| Crystal | Theory | Remark | Material density [g/cm^3] |
|---|---|---|---|
| amorphous Ga50Ge30W20 oxide | r2SCAN+rVV10 | a learned potential made the glass | 4.86 |